wurtzite CdSe (P63mc) with In on 1.39% of the Cd sites (2.4×10²⁰ cm⁻³) (periodic array of neutral dopants, at the undoped r2SCAN+rVV10 lattice, no spin-orbit coupling) was studied in LAK on r2SCAN geometries (remark: not checked against measurements), where its ε$_F$ − ε$_c$ for rigid undoped-host bands at matched electron concentration equals 0.740 eV and its density of states at the Fermi energy for a rigid-band model of the pristine host with equal electron density equals 6.9e+20 per eV per cm³.
Within HSE06 on r2SCAN geometries, Sb-substituted InGaZnO$_4$ (R3m, 25% of the Zn sublattice, 3.1×10²¹ cm⁻³) (crystal with Ga and Zn in separate layers, periodic array of neutral dopants, at the undoped r2SCAN lattice, site symmetry 1, no spin-orbit coupling) (remark: not checked against measurements; the host is distorted throughout the cell; another form is close in energy, and other methods may prefer it) is found to have an ε$_F$ − ε$_c$ for rigid undoped-host bands at matched electron concentration of 2.006 eV and a density of states at the Fermi energy for a rigid-band model of the pristine host with equal electron density of 3.2e+21 per eV per cm³.
Within r²SCAN, cubic ZnS (F-43m) with Br on 6.25% of the S sites (1.6×10²¹ cm⁻³) (periodic array of neutral dopants, at the undoped r2SCAN lattice, no spin-orbit coupling) (remark: not checked against measurements; the sampled k-points may miss some valleys) is found to have a Fermi level referenced to the CBM in the charged, jellium-compensated undoped cell with as many conduction electrons of 1.183 eV.
GaSb (F-43m) with Te on 3.12% of the Sb sites (5.5×10²⁰ cm⁻³) (periodic array of neutral dopants, at the undoped r2SCAN+rVV10 lattice, no spin-orbit coupling) was studied in TASK on r2SCAN geometries (remark: not checked against measurements), where its ε$_F$ − ε$_c$ for rigid undoped-host bands at matched electron concentration equals 0.546 eV and its density of states at the Fermi energy for a rigid-band model of the pristine host with equal electron density equals 2.8e+21 per eV per cm³.
Within r²SCAN, As-doped ZnO (P63mc, 1.39% of Zn sites substituted, 5.9×10²⁰ cm⁻³) (periodic array of neutral dopants, at the undoped r2SCAN lattice, site symmetry m, no spin-orbit coupling) (remark: not checked against measurements; another form is close in energy, and other methods may prefer it) is found to have a Fermi level referenced to the CBM in the charged, jellium-compensated undoped cell with as many conduction electrons of 0.872 eV.
Zn$_2$SnO$_4$ (P$_{4122}$), with 12.5% of Zn replaced by Al (3.1 × 10^21 cm^-3) (periodic array of neutral dopants, site beside 6 O, at the undoped r2SCAN lattice, no spin-orbit coupling) was studied in HSE06 on r2SCAN geometries (remark: not checked against measurements), where its Fermi level referenced to the CBM in the charged, jellium-compensated undoped cell with as many conduction electrons equals 2.056 eV.
ZnO (P63mc) with La on 1.39% of the Zn sites (5.9×10²⁰ cm⁻³) (periodic array of neutral dopants, at the undoped r2SCAN lattice, no spin-orbit coupling) was studied in r²SCAN (remark: not checked against measurements), where its ε$_F$ − ε$_c$ for rigid undoped-host bands at matched electron concentration equals 0.869 eV and its density of states at the Fermi energy for a rigid-band model of the pristine host with equal electron density equals 1.4e+21 per eV per cm³.
Within TASK on r2SCAN+rVV10 geometries, HfS$_2$ in space group P-3m1 doped to 3.1×10²⁰ cm⁻³ with Br on the S sublattice (1.04% of sites) (bulk layered crystal, periodic array of neutral dopants, at the undoped r2SCAN+rVV10 lattice, no spin-orbit coupling) (remark: not checked against measurements) is found to have an ε$_F$ − ε$_c$ for rigid undoped-host bands at matched electron concentration of 0.074 eV and a density of states at the Fermi energy for a rigid-band model of the pristine host with equal electron density of 6.8e+21 per eV per cm³.
Within LAK on r2SCAN geometries, GaSb (F-43m) with Te on 6.25% of the Sb sites (1.1×10²¹ cm⁻³) (periodic array of neutral dopants, at the undoped r2SCAN+rVV10 lattice, no spin-orbit coupling) (remark: not checked against measurements; the sampled k-points may miss some valleys) is found to have a height of the Fermi level above the conduction band bottom of 0.604 eV.